First-principles data

NaICl2 (R-3m) by r2SCAN+rVV10 shifted to the HSE06 gap → RI at 589 nm (polarization ⊥ c) 1.63, refractive index nc at 589 nm 2.46
Ni₃CuK₄F₁₂ (I4/mmm, No. 139) by r2SCAN+U → Cu NQCC (absolute value) 160 MHz, highest Cu NQR frequency 79.9 MHz
FeTlLiCl₅ (C2/c, No. 15) by r2SCAN+U+rVV10 → size of the spin moment per iron atom with spin-orbit interaction included 3.89 Bohr magnetons
In₃Ni₂Sc₃ (P-62m, No. 189) by r2SCAN → σ_abs/V for a small spherical nanoparticle in water at λ = 400–700 nm 17 μm²/μm³, σ_abs/V for a small spherical nanoparticle in water at λ = 700–1350 nm 5.1 μm²/μm³